compound  system  method  remark  result
bare monoclinic HfO2(-111)  N atom (bonded to 3 F, and to Hf of the surface) of intact adsorbed NF3, coverage 0.76 per nm²  r2SCAN ΔSCF on r2SCAN+rVV10 geometries  its lab check passed, but had no case like this; at best metastable, as a reacted form is lower; less sure, as electrons probably drifted into a level that the hole pulls down  core-level N 1s binding energy (from the vacuum level of the adsorbate-free surface, calibrated to one measured line) 412.75 eV
TiN(111), with a full layer of NH in the places of the next N  surface N atom (bonded to 3 Ti, and to Al of the adsorbate; level with the adsorbate-free surface's top heavy atom) beside the adsorbed product of the step N-H* + AlCl3 → N-AlCl2* + HCl, coverage 1.08 per nm²  PBEsol ΔSCF on r2SCAN+rVV10 geometries  its lab check passed, but had no case like this; an idealized termination; the product may have lower forms  core-level N 1s binding energy (from the Fermi level, calibrated to one measured line) 396.18 eV; core-level N 1s binding-energy shift (relative to the substrate's own line) -1.26 eV
α-cristobalite SiO2(101) with 2.4 OSiMe3 and 2.4 OH per nm²  N atom (in a molecule with no bond to the surface; bonded to 2 C and Hf; one of 3 alike) of intact adsorbed HfCp(NMe2)3, coverage 0.61 per nm²  r2SCAN ΔSCF on r2SCAN+rVV10 geometries  its lab check passed, but had no case like this; one of several forms of this termination  core-level N 1s binding energy (from the vacuum level of the adsorbate-free surface, calibrated to one measured line) 402.11 eV
clean (0001) surface of β-Si3N4  N atom (bonded to 2 H and N, and to Si of the surface; donating 2 H bonds to N) of intact adsorbed N2H4, surface coverage 0.67 nm⁻²  HSE06 ΔSCF on r2SCAN+rVV10 geometries  its lab check passed, but had no case like this; the surface is metastable, as it has a lower form  core-level N 1s binding energy (from the vacuum level of the adsorbate-free surface, calibrated to one measured line) 406.90 eV; core-level N 1s binding-energy shift (relative to the substrate's own line) 4.24 eV
bare wurtzite ZnO(10-10) surface  N atom (in C6H18N3Zr; bonded to 2 C and Zr, and to Zn of the surface; one of 2 alike) of the adsorbed product of the step Zr(NMe2)4 → Zr(NMe2)3* + NMe2*, surface coverage 0.75 nm⁻²  PBEsol ΔSCF on r2SCAN+rVV10 geometries  its lab check passed, but had no case like this; the product may have lower forms  core-level N 1s binding energy (from the vacuum level of the adsorbate-free surface, calibrated to one measured line) 403.87 eV